Formula  Space group  Case  observed  Method  Remark  Result
tetragonal PdCoV  I4mm  -  -  DFT (r2SCAN)  -  largest atomic moment 1.63 μB; magnetisation 0.16 T; size of the spin polarisation at Fermi level 22 %
cubic TlRbGe₂Te₃  P2₁3  -  -  mBJ  -  calculated band gap in mBJ 1.57 eV
orthorhombic Mn₂BeF₆  Ccce  -  -  r²SCAN+U  -  formation energy -3.1 eV/atom
CuTaWO7  P-1  -  -  r²SCAN+rVV10  -  largest atomic moment 0.98 μB; magnetisation 0.00 T; lead of parallel spins over the best other order -74 meV per magnetic atom
tetragonal In₂CuNiCo₂Ti₂  P4/nmm  -  -  DFT-PBEsol  -  volume 14 Å³/atom
1T-CoSe₂  -  -  CoSe2 (Pa-3): formation enthalpy = -105.5 kJ/mol, or -0.3645 eV/atom (298.15 K, selected mean of calorimetric and electrochemical cell values)  r²SCAN+rVV10  -  formation energy -0.3 eV/atom
monoclinic RuLu₂O₅  C2/m  -  -  hybrid DFT (HSE06)  -  magnetic moment 0.0 μB/atom
ZnBe2Se3  Cc  -  -  r²SCAN+rVV10  -  density 4.74 g/cm³; energy above competing phases 12 meV/atom; cohesive energy 3.82 eV/atom
Na6Mn3Si2O10  P1  -  -  r²SCAN+U  -  gain of the lowest order found, collinear or not, over the try's own 10.2 meV per magnetic atom; gain of a non-collinear order with the crystal held 9.5 meV per magnetic atom; angle between the nearest spins that lie on no one line 131 °; gain of a non-collinear order over the lowest collinear one 10.2 meV per magnetic atom; gain of a non-coplanar order over the lowest flat or collinear one 0.0 meV per magnetic atom; lead of the lowest order, collinear or not, over parallel spins 125 meV per magnetic atom
Mg2HgZnTe4  I-4  (100) surface  -  r²SCAN+rVV10  -  surface energy 0.6 J/m2
monoclinic Ta₂SiO₇  C2  -  -  r²SCAN+rVV10  -  calculated least direct gap 3.90 eV
LiYCu2As2  P-3m1  -  -  r²SCAN+U  -  bulk modulus 86 GPa
fct PtFe(101) surface  -  -  -  DFT (r2SCAN)  -  work function 4.7 eV
orthorhombic RhYGe  Pnma  -  -  r²SCAN+rVV10  -  bulk modulus 131 GPa
monoclinic Fe₂CuGeC₂O₄F₁₂  C2/m  -  -  r²SCAN+rVV10  the magnetic order is undecided  largest atomic moment 3.98 μB; magnetisation 0.04 T; lead of parallel spins over the best other order -74 meV per magnetic atom
orthorhombic TiY₂N₂  Cmm2  -  -  DFT (r2SCAN)  -  magnetic moment 0.0 μB/atom